[rVV10] Ni2CuAgC8N8 (Amm2) (remark: doubtful): frequency of the highest optical mode at Γ in the computed cell = 2232 cm⁻¹
[MACE-MPA-0 (machine-learned potential)] intermetallic MoNi5 (P-1): frequency of the highest optical mode at Γ in the computed cell = 234.5 cm⁻¹
[PBEsol] Rb2SeCl4IBr (I4mm): frequency of the highest optical mode at Γ in the computed cell = 263.5 cm⁻¹
[PET-MAD-S 1.6 (machine-learned potential)] CuGa2AsS2 (I-4m2): frequency of the highest optical mode at Γ in the computed cell = 334.0 cm⁻¹
[rVV10] CuO (Pca21), on the lattice of SnO (remark: doubtful): frequency of the highest optical mode at Γ in the computed cell = 553.5 cm⁻¹
[Stillinger-Weber (force field)] ordered CdSe0.5S0.5 (P3m1): frequency of the highest optical mode at Γ in the computed cell = 363.1 cm⁻¹
[r2SCAN] Cs2Na2MgZnO4 (C2): frequency of the highest optical mode at Γ in the computed cell = 531.4 cm⁻¹, ΔE_mix vs. C2/c CsNaZnO2 and C2/c CsNaMgO2 = -2.396 meV/atom
[PET-MAD-S 1.6 (machine-learned potential)] intermetallic CaCuGa3 (F222): frequency of the highest optical mode at Γ in the computed cell = 251.2 cm⁻¹
[r2SCAN+D3(BJ)] barium strontium zirconium oxide BaSrZr2O6 (R3): frequency of the highest optical mode at Γ in the computed cell = 667.3 cm⁻¹, ΔE_mix vs. R-3 SrZrO3 and R-3 BaZrO3 = 0.296 meV/atom
[PBEsol] Mg3Zn3S2Se2Te2 (P1): frequency of the highest optical mode at Γ in the computed cell = 349.4 cm⁻¹, ΔE_mix vs. Cm Zn3SSeTe and Cm Mg3SSeTe = 21.44 meV/atom, directionally averaged hole effective mass (harmonic mean) = 0.592 m_0
[vdW-DF2] In4SbPBi2 (I-4): frequency of the highest optical mode at Γ in the computed cell = 237.2 cm⁻¹, ΔE_mix vs. I-42d In2SbBi and I-42d In2PBi = 6.132 meV/atom
[PBEsol] Bi2O2S (Pnnm), at 8 GPa: frequency of the highest optical mode at Γ in the computed cell = 553.8 cm⁻¹
[MACE-MPA-0 (machine-learned potential)] Ti4MoPt (P4/mmm): frequency of the highest optical mode at Γ in the computed cell = 271.2 cm⁻¹
[r2SCAN] Al4GaNPAs3 (Cm): frequency of the highest optical mode at Γ in the computed cell = 692.4 cm⁻¹, ΔE_mix vs. Cm Ga5NPAs3 and Cm Al5NPAs3 = 23.67 meV/atom
[LDA] AgGa2AsS2 (I-4m2): frequency of the highest optical mode at Γ in the computed cell = 346.8 cm⁻¹
[PBEsol] Ba3SeTe2 (Immm): frequency of the highest optical mode at Γ in the computed cell = 120.9 cm⁻¹